DFT results

Task: estimate the r2SCAN+rVV10 result for the (02-21) KAu3SnSi2Te6 surface (R3) (remark: perhaps lowered by a distortion).
Answer: surface energy 0.35 J/m2

Task: estimate the r²SCAN result for Cu4Zn5CoS10 (R3m).
Answer: calculated band gap 0.00 eV

Q: What does Boltzmann equation in PET-MAD, on a structure that the potential relaxed and DFT didn't give for K4Na3LiSi8 (P21/c) (temperature: 300)?
A: The mean lattice thermal conductivity at 300 K by the Boltzmann equation in a learned potential is 0.49 W/(m K), the lattice thermal conductivity in its best direction at 300 K by the Boltzmann equation in a learned potential is 0.53 W/(m K), the lattice thermal conductivity in its worst direction at 300 K by the Boltzmann equation in a learned potential is 0.46 W/(m K), the ratio of the best direction's lattice thermal conductivity to the worst's at 300 K by the Boltzmann equation in a learned potential is 1.17, the mean lattice thermal conductivity with one isotope of each element at 300 K by the Boltzmann equation in a learned potential is 0.49 W/(m K) and the mean width of the phonons, as a share of their frequency, at 300 K by the Boltzmann equation in a learned potential is 5.60 %.

Q: What does r²SCAN give for Bi3SbS6 (C2/m)?
A: The volume is 28.8 Å³/atom.

Task: estimate the r2SCAN+rVV10 result for the (10-14) BiSiSe2 surface (R-3m) (remark: perhaps lowered by a distortion).
Answer: surface energy 0.29 J/m2

Q: What does r²SCAN give for Mg3WON3 (Pm-3m)?
A: The magnetic moment is 0.00 μB/atom.

Task: estimate the r²SCAN result for Sr2BiCdO6 (P21/c).
Answer: volume 14.6 Å³/atom

Task: estimate the r²SCAN result for MgBe3Al4B4 (P-43m) (spin polarisation off).
Answer: calculated band gap 0.12 eV

Q: What does r²SCAN give for Ti4C3N (R-3m)?
A: The volume is 10.0 Å³/atom.

Task: estimate the optB86b-vdW result for TaSe3 (P21/m).
Answer: density 7.87 g/cm³, energy above competing phases 30 meV/atom and states at Fermi level 0.25 per eV per atom

Q: What does PBEsol give for CaThH4 (P4/mmm)?
A: The bulk modulus is 67 GPa.

Task: estimate the r²SCAN result for NaLuF4 (I41/amd).
Answer: magnetic moment 0.00 μB/atom

Task: estimate the harmonic phonons in HSE06 (as a correction to r2SCAN's, with PBEsol+U's Born charges) result for VO (Pmmn) (element: V).
Answer: root-mean-square displacement of V along one axis at 0 K by HSE06 0.038 Å and root-mean-square displacement of V along one axis at 298 K by HSE06 0.059 Å

Q: What does r2SCAN+U give for Cu2Ta3NbO11 (Cc)?
A: The magnetic moment is 0.00 μB/atom.

Task: estimate the r²SCAN result for the (001) surface of KY2BiAl2Ti2O12 (P1).
Answer: surface energy 1.30 J/m2

Q: What does r²SCAN give for Mg3B4O (P3m1)?
A: The calculated band gap is 0.00 eV.